First-principles data

At the r2SCAN+rVV10 level, a free-standing fluorite-type CeO2 (Fm-3m) nanosheet with (111) faces and 5 cation layers (surface oxygen replaced by fluorine (2 F per O), 3 O exchanged per side per 51 Å²) (remark: not checked against measurements) shows an ECN of cation layer 1 from each surface, averaged over the two sides of 7.9, an ECN of cation layer 2 from each surface, averaged over the two sides of 7.9 and an ECN of cation layer 3 from each surface, averaged over the two sides of 8.0.
According to r2SCAN+rVV10, an unsupported GaN(100) film (NaCl structure, Fm-3m, 8 cation layers) (2×2 in-plane cell, uptake of 2 H2O per face per 36 Å²) (remark: not checked against measurements; it may have no barrier to the lower form; only metastable) has an ECN of cation layer 1 from each surface, averaged over the two sides of 4.2, an ECN of cation layer 2 from each surface, averaged over the two sides of 5.8, an ECN of cation layer 3 from each surface, averaged over the two sides of 6.0 and an ECN of cation layer 4 from each surface, averaged over the two sides of 6.0.
According to r2SCAN+rVV10, a free-standing (100) nanosheet of β-Ga2O3 (C2/m) containing 6 layers of cations (5 H2O adsorbed per side per 35 Å², (2×1) surface unit cell, indices of the 12.2 × 3.0 × 5.8 Å bulk cell) (remark: not checked against measurements; some molecules are loosely bound and turn easily; sensitive to the arrangement of H) has an effective coordination number in cation layer 1, counted from the surface with the higher vacuum level of 4.8, an effective coordination number in cation layer 2, counted from the surface with the higher vacuum level of 4.9, an effective coordination number in cation layer 3, counted from the surface with the higher vacuum level of 4.9, an effective coordination number in cation layer 4, counted from the surface with the higher vacuum level of 4.9, an effective coordination number in cation layer 5, counted from the surface with the higher vacuum level of 4.9 and an effective coordination number in cation layer 6, counted from the surface with the higher vacuum level of 4.8.